Simulation summary

Task: estimate the r²SCAN result for the (11-1) face of fergusonite holmium niobate (O termination above Ho).
Answer: surface energy 1.3 J/m²

Task: estimate the r²SCAN result for the (10-10) surface of NbC in P63/mmc (ending in 0.5 Nb (out of NbC) over C (out of NbC), Nb (out of NbC), Nb0.5C (out of NbC) and NbC).
Answer: surface energy 2.1 J/m²
Measurements on NbC (Fm-3m) find a mean surface energy of 2.35 J/m².